First-principles data

amorphous In-Zn oxide (In:Zn = 2:1), O atom (of those within 4 Å) whose 1s level changes most at an O vacancy holding one H (charge -1; with two electrons trapped on metals) by HSE06 ΔSCF on r²SCAN geometries (remark: not checked against measurements; a learned potential made the glass; without the cell's charged background, about 0.2 eV higher per unit of positive charge; most sites may ionize in a larger cell; some sites aren't minima in HSE06; most sites include a lasting rearrangement of the glass; most sites are probably less stable than at charge +1) -> O 1s core-level shift (CLS) averaged over 4 sites and referenced to the mean O binding energy in the defect-free film -0.46 eV, O 1s BE shift vs. the defect-free film's O mean (lowest of 4 sites) -0.87 eV, O 1s binding energy minus its mean over O atoms in the defect-free film, highest of 4 sites 0.01 eV
reaction AlH3(N(CH3)3)* → AlH3* + N(CH3)3* on Al/Sc-terminated Al3Sc(111) precovered with 16.4 Al per nm², 1.16 nm² cell by harmonic transition-state theory on optB88-vdW//rev-vdW-DF2 (remark: the same calculation in rev-vdW-DF2 missed its lab check on clean surfaces' barriers; the surface itself rearranges; the layer rearranges into a lower form than its reference; only an estimate, as no saddle converged; may be too fast, as any rise to the separated fragments isn't counted) -> log10 k_fwd (s⁻¹) at 200 °C 7.4, log10 k_fwd (s⁻¹) at 300 °C 8.5, log10 k_fwd (s⁻¹) at 400 °C 9.3, log10 of the reactive sticking coefficient at 300 °C 0.0